DFT results

## LiPd2Be (space group Fm-3m)
r²SCAN results
crystallographic density Dx: 8.13 g/cm3
E_hull (compound itself excluded from the hull): -14 meV atom⁻¹
cohesive energy: 3.93 eV/atom
electronic density of states at the Fermi level N(EF): 0.17 per eV per atom

## Tl4OF2 (space group C2/m)
DD-r²SCANH with spin-orbit coupling results
DD-r2SCANH minimum direct gap minus fundamental gap: 0.20 eV

## Hg2CdSnF6 (space group Pnnm)
an independent-particle absorption spectrum (r²SCAN, shifted to HSE06's gap) results
Δn(589 nm): 0.214
index of refraction at 589 nm: 1.98
theoretical offset of the absorption edge above Eg: 0.08 eV

## Pd5As (space group C2/m)
r²SCAN results
solar absorption efficiency of a flat surface: 35 %
quasi-static Q_LSPR (−ε1/ε2) at 532 nm: 0.44
R(532 nm): 60 %
luminous transmittance in daylight (10 nm film): 24 %
absolute reflectance anisotropy between polarizations at 532 nm: 1 points